| compound | space group | system | functional | remark | result | observed |
|---|---|---|---|---|---|---|
| Sc₂Se₃ | Pnma, No. 62 | - | r2SCAN+rVV10 | - | atomic volume 21 Å³ per atom | - |
| Mg₃CdO₄ | Pmmm, No. 47 | uniaxial [100] strain of -0.75% | r2SCAN+D3(BJ) | - | total (electronic + ionic) dielectric constant 15 | - |
| Ba₂Sr₂Ag | P4/mmm, No. 123 | - | PET-OMat-S (machine-learned potential) | - | atomic volume 53 Å³ per atom | - |
| CsCl-type CoSi | Pm-3m | +6.75% shear strain between [001] and [110] | hybrid DFT (HSE06) | - | electronic density of states near the Fermi level (within about 0.2 eV) 0.119 states/eV per atom; spin polarisation near the Fermi level 46.85 %; largest local magnetic moment (spin contribution) 1.102 μB; total energy per atom referenced to zero strain 12.41 meV per atom; shear stress σs 5.338 GPa | - |
| 2H delafossite AgAlO₂ | - | - | AM05 | doubtful: it includes the strain energy of another functional's geometry | formation energy -1.9 eV/atom | - |
| Ca₄Te₃O | Pm3̄m, No. 221 | - | LAK | doubtful: it includes the strain energy of another functional's geometry | enthalpy of mixing ΔH_mix from the Fm3̄m end members CaO and CaTe 446.8 meV per atom | - |
| CdSi | Cmcm | - | DFT (PBEsol) | - | atomic volume 22 Å³ per atom | - |
| BSH | P2₁/m, No. 11 | - | HSE06+D3 | - | d_avg (H site to first-shell neighbours) 1.189 Å | - |
| W₂C | Pnnm, No. 58 | - | DFT (r2SCAN) | - | intrinsic resistivity at 300 K 22 μΩ·cm | W2C (β): resistivity 81 μΩ cm (293 K) |
| Ga₂SbTe₄ | I4/m, No. 87 | - | SCAN | - | electronic density of states near the Fermi level (within about 0.2 eV) 0.710 states/eV per atom | - |
| HfTaNbC₂ | Imm2, No. 44 | - | MACE-MPA-0 (machine-learned potential) | without LO-TO splitting | maximum zone-center phonon frequency (no LO-TO splitting) 640 1/cm | - |
| Al₄GaN₅ | Immm, No. 71 | - | r2SCAN+D3(BJ)-ATM | - | minimum optical phonon frequency ω_min at the Γ point (imaginary modes negative) 175.8 1/cm; mean electronic dielectric constant ε∞ 5.125; directionally averaged long-wavelength refractive index 2.264 | - |
| BaPb₂S₃ | P3̄m1, No. 164 | - | vdW-DF-cx | - | me* 0.24 mₑ | - |
| Mg₂Si₂PSbAs₂ | C2, No. 5 | ε_biax = -1.5% in the (001) plane | DFT (LDA) | - | calculated lowest direct bandgap 0.866 eV | - |
| Na2HgO2 | I4/mmm | -1% uniaxial strain along [100] | PET-OMAD-S+D3(BJ) (machine-learned potential) | - | mean phonon thermal conductivity κph at a temperature of 300 K 7.310 W/m-K; lattice thermal conductivity perpendicular to the c axis at 300 K 6.768 W/m-K; lattice thermal conductivity in the c direction at 300 K 8.393 W/m-K; orientation-averaged phonon thermal conductivity at 300 K for isotopically pure material 7.359 W/m-K | - |
| Ca₃SnSe₄ | P4/mmm, No. 123 | ε_biax = -0.8% in the (001) plane | hybrid DFT (HSE06) | - | a 4.184 Å; length of lattice vector c 12.01 Å; theoretical density 4.383 g/cm3; mean nearest-neighbor separation 2.959 Å; smallest first-neighbour distance of selenium 2.959 Å; d_max from Se to its first coordination shell 3.025 Å | - |
| MgHgS2 | Pmmn | - | PET-OMAD-S (machine-learned potential) | - | minimum optical phonon frequency ω_min at the Γ point (imaginary modes negative) 32.16 1/cm | - |
| Pb₃ZnS₃Te | Pm, No. 6 | - | DFT (r2SCAN) | - | formation energy -0.6 eV/atom | - |
| Si2Ge3C | Imm2 | +0.75% shear strain between [010] and [100] | hybrid DFT (HSE06) | - | total energy per atom referenced to zero strain 0.180 meV per atom; shear stress σs 0.431 GPa | - |
| V₃Cu | Cmmm, No. 65 | - | DFT (r2SCAN) | - | electronic density of states near the Fermi level (within about 0.2 eV) 0.890 states/eV per atom; average Fermi velocity 3.384 10⁵ m/s; Hill shear modulus 59.84 GPa; Hill Young's modulus EH 162.0 GPa; Poisson's ratio (Voigt–Reuss–Hill average) 0.353; longitudinal sound velocity vl (polycrystalline) 6.138 km s⁻¹ | - |
| K₂PdS₂ | Cmc2₁, No. 36 | - | DFT (PBEsol) | - | Hill shear modulus 14.43 GPa; Hill Young's modulus EH 38.20 GPa; Poisson's ratio (Voigt–Reuss–Hill average) 0.324; longitudinal sound velocity vl (polycrystalline) 4.036 km s⁻¹; aggregate shear-wave velocity VS 2.060 km s⁻¹ | - |
| Y₆C₃Se₂S | C2/m, No. 12 | biaxially strained by +1.5% in the (001) plane, cell otherwise fixed | PET-MAD-S 1.6 (machine-learned potential) | - | minimum optical phonon frequency ω_min at the Γ point (imaginary modes negative) 118.0 1/cm | - |
| In₂AuSn₂ | P3m1, No. 156 | - | DFT (r2SCAN) | - | ρλ along the c-axis 11.26 10⁻¹⁶ Ω m² | - |
| SrSnAs | P2₁/m, No. 11 | - | MACE-MPA-0 (machine-learned potential) | doubtful: it relaxed to a cell whose proportions differ from the given one's by over 8% | atomic volume 29 Å³ per atom | - |
| ZnGeO₃ | Amm2, No. 38 | uniaxial [010] strain of +1.6% | DFT (PBEsol) | without LO-TO splitting | maximum zone-center phonon frequency (no LO-TO splitting) 799 1/cm | - |
| TiAl3-type Pd3In | I4/mmm | - | DFT (r2SCAN) | without LO-TO splitting | maximum zone-center phonon frequency (no LO-TO splitting) 199 1/cm | - |
| Sc₂AgGa | Fm3̄m, No. 225 | - | AM05 | - | atomic volume 19 Å³ per atom | - |
| Zn₄S₂SeTe | Cm, No. 8 | - | DFT (PBEsol) | - | atomic volume 22 Å³ per atom | - |
| BaSb2O6 | Pbam | - | hybrid DFT (HSE06) | without LO-TO splitting | maximum zone-center phonon frequency (no LO-TO splitting) 786 1/cm | - |
| CdHg₃F₈ | Pm, No. 6 | - | DFT (r2SCAN) | - | average bond length from Hg to its 7 closest atoms 2.382 Å; average bond length from Cd to its 7 closest atoms 2.325 Å | - |
| Ba2TlTaO6 | Fm-3m | -1.6% uniaxial strain along [001] | DFT (r2SCAN) | without LO-TO splitting | maximum zone-center phonon frequency (no LO-TO splitting) 816 1/cm | - |
| ScMn2Si2 | I4/mmm | on the lattice of ErMn2Si2 | DFT (r2SCAN) | - | electronic density of states near the Fermi level (within about 0.2 eV) 0.606 states/eV per atom; spin polarisation near the Fermi level -18.13 %; largest local magnetic moment (spin contribution) 2.524 μB | - |